Simulation summary

With rev-vdW-DF2//r2SCAN+rVV10, we obtain for the removal of one surface atom as H2O(g) on reconstructed fluorinated monoclinic HfO2(-111) surface bearing F, after adsorption of 1.5 HF/nm² (surface unit cell of 1.31 nm²) (remark: not checked against measurements; a rebuilt layer, which a real surface needn't reach; an upper bound) an E_removal (easiest site found, any ligands from the surface) of 1.36 eV.
Calculations on the removal of one surface atom as AlF3(g) on AlN(0001), with three F for every four top Al atoms, after replacing 1.0 N per nm² by 3 F each (1.00 nm² cell) with r2SCAN+rVV10 (remark: not checked against measurements; a rebuilt layer, which a real surface needn't reach; an upper bound; the polar slab has an unscreened field) yield an E_removal (easiest site found, any ligands from the surface) of 5.27 eV.
With rev-vdW-DF2//r2SCAN+rVV10, we obtain for the removal of one surface atom as SiI(g) on Si(110), with one H on each top Si atom, after replacing 2.4 H per nm² by I (1.25 nm² cell) (remark: not checked against measurements; an upper bound) an E_removal (easiest site found, any ligands from the surface) of 5.25 eV.
With rev-vdW-DF2//r2SCAN+rVV10, we obtain for the removal of one surface atom as AsF3(g) on F-covered GaAs(110) at a coverage of 17.7 F atoms/nm², starting from the clean surface (surface unit cell of 1.35 nm²) (remark: not checked against measurements; a rebuilt layer, which a real surface needn't reach; an upper bound) an E_removal (easiest site found, any ligands from the surface) of 1.03 eV.
Calculations on the removal of one surface atom as GeCl4(g) on Ge(110), with one H on each top Ge atom, after replacing 8.8 H per nm² by Cl (1.36 nm² cell) with HSE06//r2SCAN+rVV10 (remark: not checked against measurements; an upper bound) yield an E_removal (easiest site found, any ligands from the surface) of 1.16 eV.
Calculations on the removal of one surface atom as CO(g) on diamond(111), with one H on each top C atom, after adsorbing 18.3 O per nm² (surface unit cell of 0.88 nm²) with HSE06//r2SCAN+rVV10 (remark: not checked against measurements; an upper bound) yield an E_removal (easiest site found, any ligands from the surface) of 6.10 eV.
With RPBE//r2SCAN+rVV10, we obtain for the removal of one surface atom as ZrBr(g) on initially bare ZrN(100), after adsorbing 7.2 Br per nm² (0.84 nm² cell) (remark: not checked against measurements; an upper bound) an E_removal (easiest site found, any ligands from the surface) of 6.35 eV.
Calculations on the removal of one surface atom as SrF2(g) on tetragonal SrTiO3(001) with TiO2 termination, initially bare, after exchange of 2.5 O/nm², each for 2 F (surface unit cell of 1.21 nm²) with r2SCAN+rVV10 (remark: not checked against measurements; an upper bound) yield an E_removal (easiest site found, any ligands from the surface) of 5.27 eV.
Calculations on the removal of one surface atom as AlF3(g) on initially pristine α-Al2O3(0001) with HF adsorbed at 2.9 nm⁻² (surface unit cell of 1.37 nm²) with rev-vdW-DF2//r2SCAN+rVV10 (remark: not checked against measurements; an upper bound) yield an E_removal (easiest site found, any ligands from the surface) of 6.40 eV.
With HSE06//r2SCAN+rVV10, we obtain for the removal of one surface atom as H2O(g) on OH-terminated a-Ta2O5 with 0.8 HCl/nm² adsorbed (rearranged structure) (surface unit cell of 1.27 nm²) (remark: not checked against measurements; an upper bound; one patch of a glass that a learned potential made; the starting surface has a lower form) an E_removal (easiest site found, any ligands from the surface) of 1.10 eV.
Calculations on the removal of one surface atom as W(g) on W(110) slab, initially bare, with N surface coverage of 10.6 atoms per square nanometre (surface unit cell of 0.85 nm²) with r2SCAN+rVV10 (remark: not checked against measurements; a rebuilt layer, which a real surface needn't reach; an upper bound) yield an E_removal (easiest site found, any ligands from the surface) of 9.17 eV.
With rev-vdW-DF2//r2SCAN+rVV10, we obtain for the removal of one surface atom as GaF3(g) on (10-10) surface of GaN, capped with one F per top-layer Ga and one H per top-layer N, after removal of 3.0 N per nm² with 3 F put in place of each (surface unit cell of 0.99 nm²) (remark: not checked against measurements; a rebuilt layer, which a real surface needn't reach; an upper bound) an E_removal (easiest site found, any ligands from the surface) of 2.32 eV.
With HSE06//r2SCAN+rVV10, we obtain for the removal of one surface atom as SiH4(g) on 4H-SiC(0001), with one H on each top Si atom, after adsorbing 12.2 H per nm² (0.98 nm² cell) (remark: not checked against measurements; a rebuilt layer, which a real surface needn't reach; an upper bound; on the hexagonally stacked one of this polytype's two terraces) an E_removal (easiest site found, any ligands from the surface) of 0.32 eV.
With r2SCAN+rVV10, we obtain for the removal of one surface atom as InCl3(g) on Cl-covered In0.5Ga0.5As(110) at a coverage of 5.5 Cl atoms/nm², starting from the clean surface (surface unit cell of 1.46 nm²) (remark: not checked against measurements; a rebuilt layer, which a real surface needn't reach; an upper bound; the alloy is an ordered stand-in) an E_removal (easiest site found, any ligands from the surface) of 3.36 eV.
Calculations on the removal of one surface atom as Au(g) on Au(100) slab, initially bare, with S surface coverage of 0.7 atoms per square nanometre (surface unit cell of 1.34 nm²) with RPBE//r2SCAN+rVV10 (remark: not checked against measurements; an upper bound) yield an E_removal (easiest site found, any ligands from the surface) of 2.52 eV.
Calculations on the removal of one surface atom as Ir(g) on initially bare Ir(100), after adsorbing 6.8 Cl per nm² (1.18 nm² cell) with r2SCAN+rVV10 (remark: not checked against measurements; an upper bound) yield an E_removal (easiest site found, any ligands from the surface) of 8.03 eV.